Simulation summary

Li3TaSe2Te2 (Cmm2) / PBE+SOC / hole effective mass (harmonic mean over directions) 1.353 mₑ